First-principles data

1. hexagonal moly disulfide (space group P-6m2), pressure: 2 GPa: vdW-DF-cx mean electron effective mass 0.63 m_e; vs expt.: MoS2 (P63/mmc): electron mass 0.85 m_e (approximate, electron-doped surface layer, density of order 1e13 cm-2, ARPES)
2. triclinic C22H12O2 (space group P1): rVV10 mean electron effective mass 1.59 m_e
3. monoclinic MgCd2Te3 (space group Cc), [010] axis strained by +1%, remaining dimensions unchanged: LDA mean electron effective mass 0.09 m_e
4. trigonal W3S2Se4 (space group P3m1): rev-vdW-DF2 mean electron effective mass 0.43 m_e
5. tetragonal BaSrZrS4 (space group I4mm): PBEsol (remark: doubtful) mean electron effective mass 0.23 m_e
6. monoclinic Si3C4 (space group C2/m), +1.5% [100]/[010] shear strain: GFN1-xTB (tight binding) mean electron effective mass 0.64 m_e
7. trigonal Ca2Al2S5 (space group P-3m1): MN12-SX mean electron effective mass 0.32 m_e
8. tetragonal Ag3Zn2F7 (space group I4/mmm), pressure: 8 GPa: optB88-vdW mean electron effective mass 0.40 m_e
9. AgSc4AlSe8 (space group P-42m): OFR2 mean electron effective mass 3.53 m_e
10. trigonal In3Y4BN8 (space group P3m1), pressure: 2.5 GPa: LAK mean electron effective mass 0.15 m_e
11. monoclinic BaZrHf2O7 (space group C2), keeping the BaZrTi2O7 lattice: SCAN+rVV10 mean electron effective mass 0.50 m_e
12. Al5Sb3As2 (space group C2): PBEsol (remark: doubtful) mean electron effective mass 0.32 m_e
13. monoclinic C4MnNS5 (space group C2/c), pressure: 2 GPa: rVV10 mean electron effective mass 2.02 m_e
14. triclinic tungsten sulfide tetrabromide (space group P-1), pressure: 0.5 GPa: HSE06+D3 mean electron effective mass 3.27 m_e
15. PbCd2SeTe2 (space group P3m1), at 1 GPa: PBEsol (remark: doubtful) mean electron effective mass 0.19 m_e
16. cubic LiNbOsSn (space group F-43m): MS0 mean electron effective mass 0.39 m_e
17. alpha-cadmium diphosphide, (100) plane strained biaxially by -1%: MVS mean electron effective mass 0.50 m_e
18. cubic Pb3HgTe4 (space group P-43m): MVS mean electron effective mass 0.23 m_e
19. cubic sodium metatantalate: HSE06 (remark: doubtful) mean electron effective mass 0.41 m_e
20. kyanite (Al2SiO5), uniaxial [010] strain of +3%: PBEsol mean electron effective mass 0.40 m_e
21. C8H18N2Se4 (space group C2/m): optB88-vdW mean electron effective mass 1.47 m_e
22. CH3N3O2Se (space group P-1): r2SCAN+D3(BJ)-ATM (remark: doubtful) mean electron effective mass 3.44 m_e
23. monoclinic C8H6Se2 (space group P2_1/c): HSE06+D3 (remark: doubtful: two programs disagree under rVV10) mean electron effective mass 2.28 m_e
24. monoclinic dibarium silicate (space group P2_1/m), (100) plane strained biaxially by -1.2%: PBEsol+D3(BJ) mean electron effective mass 0.44 m_e
25. tetragonal lanthanum orthotantalate (space group I4_1/a), pressure: 5 GPa: PBEsol mean electron effective mass 1.84 m_e
26. rhombohedral LiVSe2 (space group R3m): LDA mean electron effective mass 0.90 m_e
27. rhombohedral BiAlCl6 (space group R-3): PBEsol mean electron effective mass 1.02 m_e
28. orthorhombic Sc2NbSbO8 (space group Cmmm), keeping the Sc2BiSbO8 lattice: mTASK mean electron effective mass 0.90 m_e
29. rhombohedral ScHI2 (space group R3m), +4.5% [1-100]/[0001] shear strain: mBJ (remark: doubtful) mean electron effective mass 1.41 m_e
30. orthorhombic Mg2WO5 (space group Cmcm): mTASK mean electron effective mass 1.31 m_e
31. orthorhombic dibismuth triselenide, (001) plane strained biaxially by +1.5%: r2SCAN mean electron effective mass 0.31 m_e; vs expt.: unstrained Bi2Se3 (trigonal, R-3m): electron mass 0.15 m_e (density-of-states)
32. triclinic C4H5NO4S (space group P-1): rVV10 (remark: doubtful) mean electron effective mass 2.89 m_e